| Crystal | Space group | Theory | Result |
|---|---|---|---|
| rhombohedral antimony telluride | R-3m, No. 166 | HSE06 | computed minimum vertical gap between the valence and conduction bands 0.48 eV |
| rhenium aluminum silicide ReAlSi | Cm, No. 8 | r²SCAN+rVV10, averaged at 300 K | average hole effective mass 0.32 m0 |